With LC-ωPBE-D3(BJ)/SMD//B3LYP-D4, we obtain for the cleavage of the Ti–O bond by aqueous Cl⁻ in the Ti(OH)$_3$-OTi(OH)$_3$ cluster model of TiO$_2$ (with 3 extra explicit water molecules and 1 M etchant, route where the new group first attaches to the metal) (remark: this method missed its lab check; includes the metal's uptake of water; the metal may hold too few waters; forms with a further bridge, which can be much lower, were left out) a Gibbs energy of the reactant complex relative to the separated reactants (25 °C) of -0.8 kJ/mol, a Gibbs energy of the first transition state relative to the separated reactants (Ti-Cl forms, 25 °C) of 52.1 kJ/mol, a Gibbs energy of the intermediate relative to the separated reactants (with the bond whole and a new group other than water on the metal, 25 °C) of 29.8 kJ/mol, a Gibbs energy of the second transition state relative to the separated reactants (Ti-O breaks, 25 °C) of 55.1 kJ/mol and a Gibbs energy of the product complex relative to the separated reactants (25 °C) of 40.6 kJ/mol. Calculations on the aqueous cleavage of the Hf-O bond of Hf(OH)3-OZr(OH)3 (a cluster model of doped or mixed HfO2) by HF2⁻ (with 3 extra explicit water molecules and 1 M etchant, route where the new group first attaches to the metal) with ωB97M-V/C-PCM//B3LYP-D4 (remark: this method missed its lab check; includes the metal's uptake of water; the metal may hold too few waters; forms with a further bridge, which can be much lower, were left out) yield a Gibbs energy of the reactant complex relative to the separated reactants (25 °C) of -100.6 kJ/mol, a Gibbs energy of the first transition state relative to the separated reactants (Hf-F forms, 25 °C) of -91.5 kJ/mol, a Gibbs energy of the first intermediate relative to the separated reactants (with the bond whole and a new group other than water on the metal, 25 °C) of -142.7 kJ/mol, a Gibbs energy of the second transition state relative to the separated reactants (Hf-F forms and H transfer, 25 °C) of -105.6 kJ/mol, a Gibbs energy of the second intermediate relative to the separated reactants (with the bond whole and a new group other than water on the metal, 25 °C) of -187.6 kJ/mol and a Gibbs energy of the third transition state relative to the separated reactants (2 H transfers, 25 °C) of -150.9 kJ/mol. With PBE0-D3(BJ)/SMD//B3LYP-D4, we obtain for Zn-O bond cleavage in Zn(OH)(H$_2$O)$_2$-OGa(OH)$_2$(H$_2$O) (a cluster model for In, Ga, Zn or Sn oxides such as IGZO or ITO) by OH⁻ in aqueous solution (1 M etchant, +3 explicit H2O, hydrolytic cleavage) (remark: this method missed its lab check; includes the metal's uptake of water; the metal may hold too few waters; forms with a further bridge, which can be much lower, were left out) a Gibbs energy of the reactant complex relative to the separated reactants (25 °C) of -31.3 kJ/mol, a Gibbs energy of the transition state relative to the separated reactants (Zn-O breaks, 25 °C) of -0.4 kJ/mol and a Gibbs energy of the product complex relative to the separated reactants (25 °C) of -23.7 kJ/mol. With ωB97M-V/SMD//B3LYP-D4, we obtain for the aqueous cleavage of the Si-C bond of Si(OH)3-CH2OH (a cluster model of a low-k film, as made or after a plasma) by OH⁻ (microsolvated by 3 extra waters, 1 mol/L etchant, associative route) (remark: this method missed its lab check) a Gibbs energy of the reactant complex relative to the separated reactants (25 °C) of -7.3 kJ/mol, a Gibbs energy of the first transition state relative to the separated reactants (Si-O forms, 25 °C) of 37.5 kJ/mol, a Gibbs energy of the intermediate relative to the separated reactants (adduct, 25 °C) of 7.2 kJ/mol, a Gibbs energy of the second transition state relative to the separated reactants (Si-C breaks and H transfer, 25 °C) of 103.0 kJ/mol and a Gibbs energy of the product complex relative to the separated reactants (25 °C) of -122.9 kJ/mol.